Calculated properties

CCO* dissociation into CO* and C* on Ru(10-11)
functional: harmonic transition-state theory on optB88-vdW//rev-vdW-DF2
remark: the same calculation in rev-vdW-DF2 missed its lab check on barriers
log10 k$_{fwd}$ (s⁻¹) at 200 °C: 6.8
log10 k$_{fwd}$ (s⁻¹) at 300 °C: 7.8
log10 k$_{fwd}$ (s⁻¹) at 400 °C: 8.6
log10(k$_{rev}$/s⁻¹) at 300 °C, per site at unit coverages: 0.2

*C$_2$H$_2$ → *CHC + *H over Mo(110)
functional: harmonic transition-state theory on RPBE//rev-vdW-DF2
log10 k$_{fwd}$ (s⁻¹) at 200 °C: 3.0
log10 k$_{fwd}$ (s⁻¹) at 300 °C: 4.9
log10 k$_{fwd}$ (s⁻¹) at 400 °C: 6.2
log10(k$_{rev}$/s⁻¹) at 300 °C, per site at unit coverages: 4.1
log10 of the fraction of gas-phase collisions with the surface that lead to reaction at 300 °C: 0.0

Ti(CH$_3$)(NH$_2$)Cl$_3$(ads) → Ti(CH$_3$)Cl$_3$(ads) + NH$_2$(ads) on mixed-terminated (N/Ti) TiN(100)
functional: harmonic transition-state theory on optB88-vdW//rev-vdW-DF2
remark: the same calculation in rev-vdW-DF2 missed its lab check on barriers
log10 k$_{fwd}$ (s⁻¹) at 200 °C: 0.3
log10 k$_{fwd}$ (s⁻¹) at 300 °C: 2.4
log10 k$_{fwd}$ (s⁻¹) at 400 °C: 3.9
log10(k$_{rev}$/s⁻¹) at 300 °C, per site at unit coverages: 3.7

bond scission in adsorbed HCN yielding CN* + H* on the Si/Ti-terminated (131) plane of the C54 polymorph of TiSi$_2$ (Miller indices for a < b < c)
functional: harmonic transition-state theory on r2SCAN+rVV10//rev-vdW-DF2
remark: the same calculation in rev-vdW-DF2 missed its lab check on barriers; the surface itself rearranges
log10 k$_{fwd}$ (s⁻¹) at 200 °C: 6.8
log10 k$_{fwd}$ (s⁻¹) at 300 °C: 8.0
log10 k$_{fwd}$ (s⁻¹) at 400 °C: 8.9

the reaction H2* → 2 H* on Rh(211)
functional: harmonic transition-state theory on r2SCAN+rVV10//rev-vdW-DF2
remark: the same calculation in rev-vdW-DF2 missed its lab check on barriers; it probably has a faster way to split; the slab's lower magnetic state isn't used
log10 k$_{fwd}$ (s⁻¹) at 200 °C: 13.0
log10 k$_{fwd}$ (s⁻¹) at 300 °C: 13.1
log10 k$_{fwd}$ (s⁻¹) at 400 °C: 13.1
log10(k$_{rev}$/s⁻¹) at 300 °C, per site at unit coverages: 8.2
log10 of the fraction of gas-phase collisions with the surface that lead to reaction at 300 °C: 0.0

reaction Cu(dmap)2* + O* → Cu(CH3N(CH3)CH2C(CH3)O)(dmap)* + OH* on Cu(111), dmap: 1-dimethylamino-2-propoxide
functional: harmonic transition-state theory on RPBE//rev-vdW-DF2
log10 of the forward reaction rate per site in s⁻¹ at unit coverages and 200 °C: 6.0
log10 of the forward reaction rate per site in s⁻¹ at unit coverages and 300 °C: 7.3
log10 of the forward reaction rate per site in s⁻¹ at unit coverages and 400 °C: 8.2
log10(k$_{rev}$/s⁻¹) at 300 °C, per site at unit coverages: -0.3

the reaction CH2NCH2* → CH2N* + CH2* on Hf/N-terminated HfN(100)
functional: harmonic transition-state theory on r2SCAN+rVV10//rev-vdW-DF2
remark: the same calculation in rev-vdW-DF2 missed its lab check on barriers; the program warned about an electronic state
log10 k$_{fwd}$ (s⁻¹) at 200 °C: 5.0
log10 k$_{fwd}$ (s⁻¹) at 300 °C: 6.4
log10 k$_{fwd}$ (s⁻¹) at 400 °C: 7.4
log10(k$_{rev}$/s⁻¹) at 300 °C, per site at unit coverages: 4.9

loss of iodine to the surface, cyclo[CH(SiI)CHCHCHCH]* → cyclo[CH(Si)CHCHCHCH]* + I*, on Ru/Si-terminated CsCl-type RuSi(110)
functional: harmonic transition-state theory on rev-vdW-DF2
remark: this method missed its lab check on barriers; close to its periodic image, so may depend on the cell's size; the barrier may be far too high, as the path may not begin at the reactant's lowest pose; DFT didn't follow the whole path
log10 k$_{fwd}$ (s⁻¹) at 200 °C: 8.4
log10 k$_{fwd}$ (s⁻¹) at 300 °C: 9.1
log10 k$_{fwd}$ (s⁻¹) at 400 °C: 9.6
log10(k$_{rev}$/s⁻¹) at 300 °C, per site at unit coverages: 9.3

the reaction CH2NHC* → CH2NC* + H* on Si-terminated CoSi2(111)
functional: harmonic transition-state theory on optB88-vdW//rev-vdW-DF2
remark: the same calculation in rev-vdW-DF2 missed its lab check on barriers
log10 k$_{fwd}$ (s⁻¹) at 200 °C: 0.5
log10 k$_{fwd}$ (s⁻¹) at 300 °C: 2.7
log10 k$_{fwd}$ (s⁻¹) at 400 °C: 4.3
log10(k$_{rev}$/s⁻¹) at 300 °C, per site at unit coverages: 4.2

the reaction CHC* → C2* + H* on Al/Ni-terminated NiAl(110)
functional: harmonic transition-state theory on RPBE//rev-vdW-DF2
log10 k$_{fwd}$ (s⁻¹) at 200 °C: 0.2
log10 k$_{fwd}$ (s⁻¹) at 300 °C: 2.5
log10 k$_{fwd}$ (s⁻¹) at 400 °C: 4.1
log10(k$_{rev}$/s⁻¹) at 300 °C, per site at unit coverages: 4.7

*NH$_2$NH → *NH$_2$N + *H over Ir(211)
functional: harmonic transition-state theory on optB88-vdW//rev-vdW-DF2
remark: the same calculation in rev-vdW-DF2 missed its lab check on barriers
log10 k$_{fwd}$ (s⁻¹) at 200 °C: 2.8
log10 k$_{fwd}$ (s⁻¹) at 300 °C: 4.7
log10 k$_{fwd}$ (s⁻¹) at 400 °C: 6.1
log10(k$_{rev}$/s⁻¹) at 300 °C, per site at unit coverages: -1.1

the reaction HCO* → CO* + H* on Si-terminated hexagonal MoSi2(10-11)
functional: harmonic transition-state theory on RPBE//rev-vdW-DF2
remark: the saddle has no imaginary mode on a rigid slab; a much lower path may exist; the saddle is mainly another motion than the bond's breaking
log10 k$_{fwd}$ (s⁻¹) at 200 °C: 4.4
log10 k$_{fwd}$ (s⁻¹) at 300 °C: 6.1
log10 k$_{fwd}$ (s⁻¹) at 400 °C: 7.2
log10(k$_{rev}$/s⁻¹) at 300 °C, per site at unit coverages: 0.9

*CF$_2$O → *CFO + *F over Co(0001)
functional: harmonic transition-state theory on rev-vdW-DF2
remark: this method missed its lab check on barriers
log10 k$_{fwd}$ (s⁻¹) at 200 °C: 12.2
log10 k$_{fwd}$ (s⁻¹) at 300 °C: 12.3
log10 k$_{fwd}$ (s⁻¹) at 400 °C: 12.4
log10(k$_{rev}$/s⁻¹) at 300 °C, per site at unit coverages: 2.8
log10 of the fraction of gas-phase collisions with the surface that lead to reaction at 300 °C: -0.5

the reaction Mo(NH)Br2* → MoBr2* + NH* on Mo/N-terminated β-Mo2N(001)
functional: harmonic transition-state theory on r2SCAN+rVV10//rev-vdW-DF2
remark: the same calculation in rev-vdW-DF2 missed its lab check on barriers; the saddle has no imaginary mode on a rigid slab
log10 k$_{fwd}$ (s⁻¹) at 200 °C: 5.1
log10 k$_{fwd}$ (s⁻¹) at 300 °C: 6.6
log10 k$_{fwd}$ (s⁻¹) at 400 °C: 7.6
log10(k$_{rev}$/s⁻¹) at 300 °C, per site at unit coverages: 5.9

the reaction CHCHO* → C2H2* + O* on Pt(111)
functional: harmonic transition-state theory on r2SCAN+rVV10//rev-vdW-DF2
remark: the same calculation in rev-vdW-DF2 missed its lab check on barriers
log10 k$_{fwd}$ (s⁻¹) at 200 °C: -4.8
log10 k$_{fwd}$ (s⁻¹) at 300 °C: -1.7
log10 k$_{fwd}$ (s⁻¹) at 400 °C: 0.4
log10(k$_{rev}$/s⁻¹) at 300 °C, per site at unit coverages: 0.1

the reaction IrCp(CO)2* → Ir(cyclo[CCHCHCHCH])(CO)2* + H* on Si-terminated IrSi(011) (axes b < a < c)
functional: harmonic transition-state theory on rev-vdW-DF2
remark: this method missed its lab check on barriers
log10 k$_{fwd}$ (s⁻¹) at 200 °C: 5.5
log10 k$_{fwd}$ (s⁻¹) at 300 °C: 7.0
log10 k$_{fwd}$ (s⁻¹) at 400 °C: 8.1
log10(k$_{rev}$/s⁻¹) at 300 °C, per site at unit coverages: 1.3
log10 of the fraction of gas-phase collisions with the surface that lead to reaction at 300 °C: 0.0